According to HSE06 + spin-orbit coupling, electrons as charge carriers in C8H6CdClN3O3S (P21) (remark: The electrons are so heavy that they may hop rather than move in bands, which the calculation assumes) has a Seebeck coefficient S at T = 600 K and doping concentration 1e+18 cm⁻³ of -783 uV/K, a Seebeck coefficient S at T = 600 K and doping concentration 1e+19 cm⁻³ of -585 uV/K, a Seebeck coefficient S at T = 600 K and doping concentration 1e+20 cm⁻³ of -386 uV/K and a Seebeck coefficient S at T = 600 K and doping concentration 1e+21 cm⁻³ of -180 uV/K.
According to r2SCAN, MgB7 (magnesium heptaboride) (Imma) has a frequency ω of the strongest infrared-active mode of 991 cm^-1, an integrated intensity of the strongest infrared absorption band of 281 km/mol, an IR intensity summed over all modes of 1632 km/mol and a highest polar LO phonon frequency of 1010 cm^-1.